Calculated properties

Q: What does HSE06 on r2SCAN geometries give for a Zn atom (bonded to 4 O; 2.77 Å from the defect) at interstitial H (charge -1; as a hydroxyl; nearest metals In at 2.5 Å, In at 2.7 Å, Zn at 2.8 Å, In at 2.8 Å and In at 3.1 Å) in low-density a-InGaZnO4 model with ρ = 5.24 g·cm⁻³ (remark: such values missed their lab check; a learned potential made the glass; metals trap two of the electrons, and in HSE06 such forms are almost never as stable as charge +1; includes a lasting rearrangement of the glass; the sign means little, as η is near 1)?
A: The ⁶⁷Zn quadrupolar coupling constant C_Q is -27.1 MHz.